Calculated properties

BaCaPtGa (Amm2)
functional: r2SCAN meta-GGA
number of electrons in occupied 4p states per Ga atom: 2.8
centre of gravity of the occupied Ga 4p states with respect to the Fermi energy: -2.12 eV

Gd₂SiO₄(CO₃) (P1̄, no. 2), 155Gd Mössbauer spectrum
functional: r2SCAN meta-GGA
mean IS (vs. SmPd₃ source): 0.58 mm/s

intermetallic Mn₂FeRh (I4̄m2, no. 119)
functional: r2SCAN meta-GGA
ΔH_f: -0.2 eV per atom

scandium gallium molybdenum oxide ScGa₂MoO₆ (C2/c, no. 15)
functional: r²SCAN+U
absolute value of eQV_zz/h at the gallium nucleus: 14.4 MHz
highest nuclear quadrupole resonance frequency of gallium: 7.71 MHz
principal component of the electric field gradient at the molybdenum site: -4.27 ×10²¹ V/m²
η_Q(Mo): 0.34
absolute value of eQV_zz/h at the molybdenum nucleus: 2.27 MHz
highest nuclear quadrupole resonance frequency of molybdenum: 0.666 MHz

gold indium silicide Au₈InSi₂ (C2/m, no. 12)
functional: r2SCAN meta-GGA
interband contribution to ε_2 at 0.5 eV: 80
interband contribution to ε_2 at 0.75 eV: 70
interband contribution to ε_2 at 1 eV: 57
interband contribution to ε_2 at 1.25 eV: 41
interband contribution to ε_2 at 1.5 eV: 31
interband contribution to ε_2 at 2 eV: 21

intermetallic NbPt₁₂Ga₃ (P4/mmm, no. 123)
functional: r2SCAN meta-GGA
elastic stiffness constant C11: 333 GPa
elastic stiffness constant C12: 197 GPa
elastic stiffness constant C13: 194 GPa
elastic stiffness constant C33: 328 GPa
elastic stiffness constant C44: 93.8 GPa
elastic stiffness constant C66: 99.7 GPa

schafarzikite-type MnSb₂O₄
functional: r²SCAN+U
electron effective mass m_n* (density of states): 1.2 m0
conduction-band effective DOS at room temperature: 3.2e+19 cm^-3
splitting between the lowest CB and the next like-spin CB: 0.01 eV
effective mass (holes): 4.8 m0
m*_DOS,h: 12 m0
N_v at room temperature: 1.1e+21 cm^-3

manganese rhodium silicide Mn₂RhSi (I4̄m2, no. 119)
functional: r2SCAN meta-GGA
average net Bader charge per Mn atom: 0.58 e
average net Bader charge per Rh atom: -0.96 e
average net Bader charge per Si atom: -0.20 e